MoCrC2 in P-3m1, trigonal was studied in PBEsol (remark: without LO-TO splitting), where its highest zone-center phonon frequency equals 735 cm-1.
Fe2Ni3 in Immm was studied in PET-OMat-S (machine-learned potential) (remark: without LO-TO splitting), where its highest zone-center phonon frequency equals 270 cm-1.
Within PBEsol, ordered Cd0.75Zn0.25Se in Cm, monoclinic (remark: without LO-TO splitting) is found to have a highest zone-center phonon frequency of 198 cm-1.
Within PBEsol, HfMoN2 in P-6m2, hexagonal (remark: without LO-TO splitting) is found to have a highest zone-center phonon frequency of 527 cm-1.
Within PET-OMAD-S (machine-learned potential), CuGaSSe in Cc, monoclinic (remark: without LO-TO splitting) is found to have a highest zone-center phonon frequency of 331 cm-1.
Within PBE+D3(BJ), ordered InSe0.5S0.5 in R3m, rhombohedral (remark: without LO-TO splitting) is found to have a highest zone-center phonon frequency of 264 cm-1.
Within PBEsol, TiNbGe2 in Cmmm, orthorhombic (remark: without LO-TO splitting) is found to have a highest zone-center phonon frequency of 289 cm-1.
W2MoS3Se3 in Cm, monoclinic was studied in PET-OMat-S+D3(BJ) (machine-learned potential) (remark: without LO-TO splitting), where its highest zone-center phonon frequency equals 419 cm-1.
Within PET-OMat-S (machine-learned potential), Fe3Ni2 in C2/m, monoclinic (remark: without LO-TO splitting) is found to have a highest zone-center phonon frequency of 284 cm-1.
BaSrBi in I4/mmm was studied in PET-MAD-S 1.6 (machine-learned potential) (remark: without LO-TO splitting), where its highest zone-center phonon frequency equals 112 cm-1.
ScTaC2 in R-3m, rhombohedral was studied in PBEsol (remark: without LO-TO splitting), where its highest zone-center phonon frequency equals 717 cm-1.
ZrSiC2 in Pmc21, orthorhombic was studied in PET-MAD-S 1.6 (machine-learned potential) (remark: without LO-TO splitting), where its highest zone-center phonon frequency equals 833 cm-1.